When Er$_{2}$CdS$_{4}$ spinel is calculated with r²SCANh (remark: 4f levels left out), the computed band gap E$_{g}$ is 2.16 eV. As measured, Er2CdS4 (Fd-3m) has a band gap of 1.8 eV (spinel).